Calculated properties

Within optB88-vdW, HfZr<sub>3</sub>C<sub>4</sub> [Pm-3m] (remark: doubtful: it includes the strain energy of another functional's geometry) is found to have an enthalpy of formation of -1.1 eV/atom.

MgZnO<sub>2</sub> [Pmn2<sub>1</sub>] was studied in SevenNet-0 (machine-learned potential), where its total-energy difference E − E(ordered Pmc21) equals -3.231 meV/atom.